First-principles data

We ran DFT-r2SCAN on the a-SiO₂/a-HfO₂ interface with Yb–B oxide interlayer (cation ratio 75:25) (remark: a learned potential made the glass) and found that its thickness added by the inserted layer is 2.38 Å and its excess energy per cation over the crystalline oxide is 0.098 eV.
When amorphous SiO2/HfO2 with an oxide layer of 75% Rb and 25% Ba is calculated with DFT-r2SCAN (remark: a learned potential made the glass), the thickness added by the inserted layer is 2.92 Å and the excess energy per cation over the crystalline oxide is -1.70 eV.
We ran DFT-r2SCAN on amorphous SiO₂/HfO₂ with a dipole layer of B oxide (remark: a learned potential made the glass) and found that its thickness added by the inserted layer is 2.22 Å and its excess energy per cation over the crystalline oxide is 0.133 eV.
When amorphous SiO₂/HfO₂ with a dipole layer of Be oxide is calculated with DFT-r2SCAN (remark: a learned potential made the glass), the thickness added by the inserted layer is 1.14 Å and the excess energy per cation over the crystalline oxide is 0.498 eV.
We ran DFT-r2SCAN on the a-SiO₂/a-HfO₂ interface with Ba–Zr oxide interlayer (cation ratio 50:50) (remark: a learned potential made the glass) and found that its thickness added by the inserted layer is 2.87 Å and its excess energy per cation over the crystalline oxide is -0.715 eV.
We ran DFT-r2SCAN on the a-SiO₂/a-HfO₂ interface with Ta–P oxide interlayer (cation ratio 75:25) (remark: a learned potential made the glass) and found that its thickness added by the inserted layer is 3.46 Å and its excess energy per cation over the crystalline oxide is -0.118 eV.
When amorphous SiO2/HfO2 with an oxide layer of 75% Ga and 25% Tl is calculated with DFT-r2SCAN (remark: a learned potential made the glass), the thickness added by the inserted layer is 2.25 Å and the excess energy per cation over the crystalline oxide is -0.034 eV.
When the a-SiO₂/a-HfO₂ interface with Ba–Ge oxide interlayer (cation ratio 75:25) is calculated with DFT-r2SCAN (remark: a learned potential made the glass), the thickness added by the inserted layer is 3.01 Å and the excess energy per cation over the crystalline oxide is -1.24 eV.